First-principles data

RuPdNi2Ge4 [Pm] / r2SCAN (remark: doubtful: it includes the strain energy of another functional's geometry) / energy of formation: -0.30 eV per atom
hexagonal HgSnNP [P$\bar{6}$m2] / PET-MAD-S 1.6 (machine-learned potential) (remark: doubtful: it includes the strain energy of another functional's geometry) / energy of formation: 1.34 eV per atom
Ba2ScNbS6 [Fm-3m] / r2SCAN / energy of formation: -1.93 eV per atom
V6CoCu [P-6m2] / WC (remark: doubtful: it includes the strain energy of another functional's geometry) / energy of formation: 0.16 eV per atom
La2FeScO6 [P4/mmm] / PBE / energy of formation: -2.84 eV per atom
NaMnFeF6 [P321] / PBE+U / energy of formation: -2.88 eV per atom
tetragonal scandium orthotantalate (ScTaO$_4$) [I$\bar{4}$m2] / WC (remark: doubtful: it includes the strain energy of another functional's geometry) / energy of formation: -3.23 eV per atom
Ba2Co6P5 [I4/mmm] / PBE / energy of formation: -0.79 eV per atom
KSc2TaO6 [P4mm] / r2SCAN / energy of formation: -3.13 eV per atom
monoclinic TiSiC$_2$ [Pm] / PBEsol (remark: doubtful: it includes the strain energy of another functional's geometry) / energy of formation: -0.10 eV per atom
tetragonal Ru$_2$Co$_3$Ni$_3$ [P4mm] / r2SCAN (remark: doubtful: it includes the strain energy of another functional's geometry) / energy of formation: 0.13 eV per atom
tetragonal Zn$_4$SeTe$_3$ [P$\bar{4}$m2] / PBEsol / energy of formation: -0.44 eV per atom